First-principles data

At the DD-PBE0 on HSE06 geometries level, V_O–Mg_Si in low quartz (silicon dioxide) (charge +1, spin 1/2, about C1 symmetry, nucleus: Mg with 3 O at 1.80 to 1.96 Å, part of the defect, 1.96 Å from the atom with the most spin) (remark: HSE06, which gave the structure, may spread the hole too far) shows a ²⁵Mg nuclear quadrupole coupling constant of -36.0 MHz and a Voronoi atomic spin population ρ of -0.004 electrons.
According to r²SCAN, an O atom (bonded to 1 In and 3 Zn; to 2 In and 2 Zn without the defect; 3.64 Å from the defect) at interstitial H (charge -1; as a hydroxyl; nearest metals Zn at 2.4 Å, Zn at 2.5 Å, Zn at 2.6 Å, Ga at 2.6 Å and Zn at 3.0 Å) in amorphous In-Ga-Zn oxide (In:Ga:Zn = 1:3:6) (remark: not checked against measurements; a learned potential made the glass; metals trap two of the electrons, and in HSE06 such forms are almost never as stable as charge +1; includes a lasting rearrangement of the glass; without the cell's charged background, about 0.2 eV higher per unit of positive charge; with the core hole its sign may differ) has an initial-state O 1s core-level binding energy shift relative to the O average in the defect-free film of -0.36 eV and an initial-state chemical shift of the O 1s XPS binding energy from the same atom's defect-free value of -0.19 eV.
According to r²SCAN, the 24 In atoms in amorphous InGaZnO4 (defect-free, quenched sample 3) (remark: not checked against measurements; a learned potential made the glass) has an atom-to-atom spread (1σ) of the initial-state In 1s shift of 0.21 eV, a most negative initial-state In 1s XPS chemical shift from the mean binding energy of -0.50 eV and a largest positive deviation of the initial-state In 1s core-electron binding energy (CEBE) from its mean over the atoms of 0.42 eV.
According to r2SCAN+rVV10, an individual Cu adatom on Cu(100) with a 25% monolayer coverage of S (remark: this method missed its lab check on metal adatoms; the added element's arrangement is assumed) has an adsorption energy referenced to the isolated gas-phase atom (negative if bound) of -3.517 eV.
At the rev-vdW-DF2 level, gaseous Zr(C5H5)(NMe2)2Cl (from the crystal with space group P21/c, 4 formula units per primitive cell, hypothetical packing copied from the Ti analogue) shows a dipole moment of 3.29 D, an average zirconium–chlorine bond length of 2.432 angstrom, an average zirconium–nitrogen bond length of 2.046 angstrom and an average zirconium–carbon bond length of 2.538 angstrom.
At the r2SCAN-D4/SMD//B3LYP-D4 level, the aqueous cleavage of the Si-N bond of Si(NH2)2-NH in the ring Si(NH2)2NH(SiH2NH) (a cluster model of silicon nitride) by HF with H3O⁺ (3 further explicit waters, etchant at 1 mol/L, its parts already together, associative path) (remark: this method missed its lab check) shows a Gibbs free energy of the reactant complex relative to the separated reactants at 25 °C of -25.9 kJ mol⁻¹, a free energy of TS1 (Si–F formation with H transfer) relative to the isolated reactants at 25 °C of -16.8 kJ mol⁻¹, a G_rel of the 1st intermediate (adduct, T = 25 °C, referenced to separated reactants) of -71.8 kJ mol⁻¹, a relative free energy at 25 °C of the adduct formed as the second intermediate, with the sum of the isolated reactants set to zero of -122.7 kJ mol⁻¹, a ΔG(separated reactants → Si-N cleavage TS3) at 25 °C of -119.9 kJ mol⁻¹ and a G(product complex) − G(separated reactants) at 25 °C of -231.3 kJ mol⁻¹.
According to r2SCAN with HSE06 band edges, the Ba_Si defect in 4H-carborundum (P63mc, hexagonal) (on the 2a site with 4 C neighbours at a mean 1.88 Å) (remark: the host's gap may be too narrow) has an E(-/2-) - E_VBM of 2.08 eV and an E_CBM - E(-/2-) of 1.06 eV.
According to r2SCAN+rVV10, the 180° domain wall on (31-40) in wurtzite GaN (an IDB* with a kink every 3½ cells, whose step moves those kinks, at +5% biaxial strain across the polar axis) (remark: not checked against measurements) has a domain wall energy density of 278.2 mJ/m², a DW migration barrier (whole wall, one step) of 108.6 mJ/m², a critical field for barrierless motion of the entire domain wall at 0 K of 21 MV/cm and a polarization jump across the domain wall of 234.5 μC/cm2.
According to RPBE ΔSCF on r2SCAN+rVV10 geometries, a C atom (in C2H6Si; bonded to 3 H and Si, and to Ru of the surface) of the adsorbed product of the step SiMe3* → SiMe2* + Me* (earlier: SiMe3(NMe2) dissociates at its bond to NMe2) on clean Ru(0001) (coverage 0.99 per nm²) (remark: not checked against measurements; the product may have lower forms) has a shift in carbon 1s binding energy, after adding the work function of the surface without adsorbate, from that of C bonded to 3 H and one Si in N,N-dimethyltrimethylsilylamine vapour of -1.12 eV.
According to r2SCAN+rVV10, monoclinic ZrO2, space group P21/c, with In on 6.25% and Ta on 6.25% of cation sites (stress-free, one quasi-random Zr28In2Ta2O64 cell) has an ECN(O) of 3.4 and a mean bond length at O sites of 2.136 angstrom.
At the ωB97M-V//r2SCAN+rVV10 level, the reaction BCl3 → BCl2* + Cl* on Si(100)-2×1:H, with a single H on every dimer atom (1.18 nm² cell) (remark: not checked against measurements) shows an adsorbed-product state energy with respect to the isolated reactants (with annealing of the surface) of -0.31 eV.
At the DD-PBE0 level, holes self-trapped as a peroxide in the +2 charge state in amorphous indium zinc oxide (In:Zn atomic ratio 1:2) (on atoms within a few Å of an O site at the top of the valence band, originally bonded to Zn at 1.91 Å, Zn at 2.00 Å, In at 2.11 Å, Zn at 2.40 Å, Fermi level at the conduction band minimum, against the perfect film) (remark: a learned potential made the glass; not checked against measurements, and a related check on crystals missed; one site in one model) shows a charged-state formation energy (q = +2) of 3.07 eV.
According to r²SCAN, a Ga atom (bonded to 4 O; 3.23 Å from the defect) at interstitial H (charge -1; as a hydroxyl; nearest metals Ga at 2.4 Å, Ga at 2.4 Å, Ga at 2.6 Å, In at 2.9 Å and In at 3.1 Å) in a-InGaO (In:Ga = 1:1) (remark: not checked against measurements; a learned potential made the glass; it may ionize in a larger cell; metals trap two of the electrons, and in HSE06 such forms are almost never as stable as charge +1; includes a lasting rearrangement of the glass; without the cell's charged background, about 0.2 eV higher per unit of positive charge; with the core hole its sign may differ) has an initial-state Ga 1s core-level binding energy shift relative to the Ga average in the defect-free film of 0.23 eV and an initial-state chemical shift of the Ga 1s XPS binding energy from the same atom's defect-free value of 0.29 eV.
According to harmonic transition-state theory on rev-vdW-DF2, C6* (chain) → 2 CCC* on Si-terminated CoSi2(111) (chain-C6: a chain of bare carbon atoms) (remark: this method missed its lab check on barriers; the surface itself rearranges; a much lower path may exist) has a base-10 logarithm of the forward reaction rate constant in s⁻¹ at 200 °C of -8.8, a base-10 logarithm of the forward reaction rate constant in s⁻¹ at 300 °C of -4.8, a base-10 logarithm of the forward reaction rate constant in s⁻¹ at 400 °C of -2.0 and a common logarithm of the rate constant of the back reaction in s⁻¹ per site, at 300 °C and unit coverages of 5.3.
According to rev-vdW-DF2, an adlayer of Me-amd on Si-terminated NiSi2(111) (1.15 nm² cell, Me-amd: N,N'-dimethylacetamidinate) (remark: not checked against measurements) has an E_f/adsorbate (mean) at 0.9 per nm², gas references CH4, NH3 and H2 of 3.05 eV, an E_f/adsorbate (mean) at 1.7 per nm², gas references CH4, NH3 and H2 of 3.16 eV, an E_f/adsorbate (mean) at 2.6 per nm², gas references CH4, NH3 and H2 of 3.29 eV, an E_f/adsorbate (mean) at 3.5 per nm², gas references CH4, NH3 and H2 of 3.56 eV and an E_f/adsorbate (mean) at 4.3 per nm², gas references CH4, NH3 and H2 of 4.05 eV.
According to rev-vdW-DF2, the reaction (MeCp)* + O* → cyclo[C(CH2)CHCHCHCH]* + OH* on Pt(111) (remark: the barrier may be too low, as DFT didn't follow the whole path) has a length of the breaking C-H bond in the transition state of 1.40 angstrom, a H-O separation at the saddle point for the nascent bond of 1.18 angstrom, a magnitude of the imaginary vibrational wavenumber at the saddle point, slab kept rigid of 1082 cm-1, a total net Bader charge of the adsorbed species in the TS geometry of -0.39 e and an E_ZPE(TS) − E_ZPE(IS) of -0.15 eV.